We ran r²SCAN+rVV10 on the ligand transfer O* + Hhfac → O-H* + hfac*, which hands hfac to a top Y atom (originally bonded to 5 O) on bare bixbyite Y2O3(111) surface (lateral cell area of 1.94 nm²) and found that its r(O–Y) for the newly formed bond, product is 2.62 Å and its r(H–O) for the newly formed bond, product is 0.96 Å.